a mean-field microkinetic model on rev-vdW-DF2 (worse than guessing on published processes) predicts that the Co(acac)3/SiH₄ thermal ALD process for CoSi₂ on Si-terminated CoSi₂(111) (doses: 10 Pa for 2 s then 100 Pa for 10 s, with 5 s purges, acac: acetylacetonate) (remark: this model missed its lab check; growth from the precursor alone may be false; the model has no sink for the precursor's carbon, so any that stays limits growth; no growth of CoSi2, with solid SiC favoured; that may be false, as this functional puts deposition too far uphill) has a net growth per cycle (GPC) of Co at 200 °C of 0.00 atoms/nm² and a net growth per cycle (GPC) of Si at 200 °C of 0.00 atoms/nm².